DFT results

crystal; case; theory; remark; vibrational frequency in the harmonic approximation [cm⁻¹]; harmonic frequency ω with nitrogen-15 substituted for one nitrogen-14 atom at a distance of 1.92 Å from the defect's magnesium [cm⁻¹]
beta-Si3N4; (Mg_Si–Si_N) defect complex, charge -1, C1 symmetry, local vibrational mode: the 3rd highest of 6, mostly of atoms other than the defect's Mg; r²SCAN; "the structure may be metastable in r2SCAN; may lie within the host's longitudinal optical band"; 1182; 1156